First-principles data

Crystal, System, Functional, Remark, Result
diamond (C), "Hf at a substitutional site, charge +1, spin 1/2, about Cs symmetry, nucleus: C with 4 C at 1.48 to 1.57 Å, 3.28 Å from the atom with the most spin, mean of 2 alike", HSE06 hybrid DFT, -, A_iso(¹³C) 10.1 MHz; b(¹³C) (where A∥ = a + 2b) 0.68 MHz; Voronoi atomic spin population ρ 0.005 electrons; Ns↑ − Ns↓ in the atom's PAW sphere 0.001 electrons; net p-electron spin within the atom's projector augmented-wave sphere 0.002 electrons
4H-SiC, "defect pair of a Sc substitutional on Si and a F substitutional on C, 4H polytype, charge +1, spin 1/2, on the hexagonal site of C and the quasi-cubic site of Si, about Cs symmetry, nucleus: C with 4 Si at 1.86 to 1.90 Å, 1.86 Å from the atom with the most spin, mean of 2 alike", r²SCAN on HSE06 geometries, in a test radical the isotropic part was over 25% off the all-electron value, A_iso(¹³C) 10.3 MHz; b(¹³C) (where A∥ = a + 2b) 3.89 MHz